DFT results

* KTeO3 [Fm-3m]: a symmetry test for piezoelectricity max. piezoelectric d_shear over all cuts 0.0 pC/N